## amorphous In-Ga-Zn-O (In:Ga:Zn = 1:1:2), Ga atom (bonded to 4 O; 2.95 Å from the defect) at an O vacancy holding two H (charge 0; as two H on metals; the missing O was bonded to 1 In, 1 Ga and 2 Zn; nearest metals In at 1.9 Å, Zn at 2.4 Å, Zn at 2.4 Å, Ga at 2.7 Å and Zn at 3.4 Å)
r2SCAN results
remark: such values missed their lab check; a learned potential made the glass; includes a lasting rearrangement of the glass; the sign means little, as η is near 1
nuclear quadrupole coupling constant C_Q of ⁷¹Ga: 12.1 MHz
asymmetry ηQ of the quadrupole coupling tensor: 0.92